DFT results

[PBE0-D3(BJ)//ωB97X-D3(BJ)] gas-phase DEA reaction PCl2(SH) + e⁻ → PCl(SH) + Cl⁻ (remark: not checked against measurements): minimum energy thermochemically required for the reaction at 0 K = -0.30 eV
[r2SCAN meta-GGA] monoclinic HfO2, H_i–N_O, charge 0, at a 3-fold site of O, C1 symmetry, local vibrational mode: the highest of 2, mainly a stretch of N-H: 1D anharmonic fundamental frequency along this mode = 3244 cm^-1, first overtone ν02 (anharmonic) = 6345 cm^-1, ν_anh(0→1) with D replacing H = 2392 cm^-1, hydrogen-to-deuterium ratio of anharmonic vibrational wavenumbers = 1.356, relative anharmonic correction to the harmonic frequency = -4.2 %
[rev-vdW-DF2] Al(N(CH3)2)Br2 adsorbed on the aluminum-terminated (110) surface of γ-phase TiAl: internal C-N bond length of the adsorbate = 1.48 Å
[PBEsol (partly with r2SCAN force constants) + T-matrix and Boltzmann transport] α-Al2O3 (R-3c), Sn on Al's site, charge +1, no free-carrier scattering, 1e20 defects/cm³ (remark: the same calculation in r2SCAN missed its lab check on dopants that give free carriers; the defect's scattering is probably a little low): ⟨τph-def⁻¹⟩ at 2 THz = 1.4 ns⁻¹, ⟨τph-def⁻¹⟩ at 3 THz = 12 ns⁻¹, ⟨τph-def⁻¹⟩ at 4 THz = 120 ns⁻¹, ⟨τph-def⁻¹⟩ at 6 THz = 140 ns⁻¹, ⟨τph-def⁻¹⟩ at 8 THz = 95 ns⁻¹, ⟨τph-def⁻¹⟩ at 12 THz = 110 ns⁻¹
[RPBE] O2 adsorbed on bare θ-TaN(0001), ending in Ta, coverage 1.12 per nm², reacted: split into 2 × O (on Ta), 1 O-O bond opened (remark: the surface is metastable, as it has a lower form): shortest O-Ta bond length between adsorbate and surface = 2.04 Å
[B3LYP-D4/C-PCM] second transition state in the aqueous cleavage of the Si-Si bond of Si(SiH3)(PH2)(OH)-SiH3 (a cluster model of silicon with phosphorus) by F⁻, 3 further explicit waters, etchant at 1 mol/L, associative path; at this point: Si-Si breaks: d(Si–Si) for the bond to the leaving group = 3.562 Å, magnitude of the unstable-mode frequency = 69 cm^-1
[HISS] beta-Ga2O3 (C2/m, #12), V_Ga defect, 4-coordinate Ga site, mean Ga–O bond length 1.84 Å, spin-only moments 2 μB (charge -1) and 1 μB (charge -2), charge -1 in a higher-lying local minimum (remark: one charge is never the lowest (negative U); such values missed their lab check): Franck–Condon relaxation energy in charge state -1 after a vertical transition from charge state -2 = 1.43 eV, Huang–Rhys S of the final charge state -1 after a vertical transition at the geometry of charge state -2 = 35, effective phonon energy at charge -1, -1/-2 configuration coordinate = 36 meV, Franck–Condon relaxation energy in charge state -2 after a vertical transition from charge state -1 = 1.53 eV, Huang–Rhys S of the final charge state -2 after a vertical transition at the geometry of charge state -1 = 34, effective phonon energy at charge -2, -1/-2 configuration coordinate = 40 meV
[RPBE] SiH2 adsorbate on a clean TiN(100) substrate, adsorbed as the whole molecule, 0.86 per square nanometre: shortest Si-N bond length between adsorbate and surface = 1.84 Å
[DD-r2SCAN] wurtzite ZnO, H_i–V_O, net spin moment: 0 μB for charge +3, 1 μB for charge +2, metastable defect configuration for charge +2 (remark: one charge is never the lowest (negative U); the pair isn't bound at some charges; such values missed their lab check): Franck–Condon relaxation energy in charge state +3 after a vertical transition from charge state +2 = 1.23 eV, Huang–Rhys S of the final charge state +3 after a vertical transition at the geometry of charge state +2 = 70, effective phonon energy at charge +3, +3/+2 configuration coordinate = 15 meV, effective phonon energy at charge +2, +3/+2 configuration coordinate = 15 meV, emission FWHM at 0 K for hole capture in charge state +2 = 0.42 eV
[r2SCAN meta-GGA] w-AlN, Au_Al defect, global-minimum configuration found for each charge state (remark: not checked against measurements): relaxation volume in charge state 0 = 9.3 Å³, slope of the defect formation energy versus biaxial strain in the (001) plane (tensile positive) for charge state 0 = -197 meV/%, dE_f/dε for uniaxial stress ∥ [100] (ε > 0 in tension, q = 0, min. over orientations) = -117 meV/%, dE_f/dε for uniaxial stress ∥ [100] (ε > 0 in tension, q = 0, max. over orientations) = -47 meV/%
[HSE06 (relaxed in HSE06)] hydrogen interstitial (H_i) in amorphous In-Ga oxide with In:Ga = 1:1, structure 7, 180 atoms per cell, EF = EC, μ = ½E(H2) (remark: a learned potential made the glass; the activation energy is too high, to judge by measurements): E_f + Em (lowest formation energy, long-range migration barrier), q = +1 = 0.38 eV
[rev-vdW-DF2] chlorine transfer from adsorbed SiCl2N(CH3)2 to the Si-terminated (10-11) surface of hexagonal MoSi2 to form adsorbed SiClN(CH3)2 (remark: this method missed its lab check): Ea from the adsorbed reactant = 0.34 eV
[LAK ΔSCF on r2SCAN geometries] InGaZnO4 quenched into the amorphous state at 270 K ps⁻¹, In atom (neighbours O at 2.13, 2.13, 2.20 and 2.30 Å; H at 1.72 Å; nearest metal Zn at 3.19 Å; 1.72 Å from the defect) at interstitial H (charge -1; as H on metal; nearest metals In at 1.7 Å, Zn at 3.0 Å, Ga at 3.2 Å, Zn at 3.4 Å and Zn at 3.5 Å) (remark: not checked against measurements; a learned potential made the glass; usually not the lowest form at this charge; without the cell's charged background, about 0.2 eV higher per unit of positive charge): In 3d XPS binding energy shift vs. the mean over In atoms in the defect-free film = -0.08 eV
[RPBE + harmonic transition-state theory on rescaled rev-vdW-DF2 geometries and vibrations] C out-diffusion at Si-terminated PtSi(011), axes b < a < c, 1.3 C atoms/nm², from its most stable site up to 2.37 Å deep to that on the surface (remark: not checked against measurements; a host atom moved far off its site; the saddle leads to a state with a displaced host atom): log₁₀ rate constant (s⁻¹) at 200 °C = 7.4, log₁₀ rate constant (s⁻¹) at 300 °C = 8.4, log₁₀ rate constant (s⁻¹) at 400 °C = 9.1
[r2SCAN with spin–orbit coupling + Boltzmann transport with a constant relaxation time] YNiAl4 (Cmcm), r2SCAN structure, axes a < c < b (remark: the same calculation in r2SCAN missed its lab check on Hall coefficients for a constant mean free path; so anisotropic that a polycrystal's value can lie far from the mean): ordinary RH at 295 K (H ∥ a, low-field limit, negative if electron-like) = 2.99 ×10⁻¹⁰ m³/C, ordinary low-field Hall coefficient RH for B ∥ b at 295 K (negative for electrons) = 0.457 ×10⁻¹⁰ m³/C, ordinary part of the weak-field Hall coefficient at 295 K for H//c (RH < 0 if electron-like) = 1.08 ×10⁻¹⁰ m³/C, directional mean of the ordinary Hall coefficient for ωcτ ≪ 1 at 295 K (RH < 0 for electrons) = 1.51 ×10⁻¹⁰ m³/C
[a collision-limit estimate on PBE0-D3(BJ)] gas-phase reaction GaH2(CF3) → GaH2 + CF3 (remark: not checked against measurements): log10 of the upper limit to the high-pressure-limit rate constant (s⁻¹) at 200 °C = -14.5, log10 of the upper limit to the high-pressure-limit rate constant (s⁻¹) at 300 °C = -8.9, log10 of the upper limit to the high-pressure-limit rate constant (s⁻¹) at 400 °C = -5.0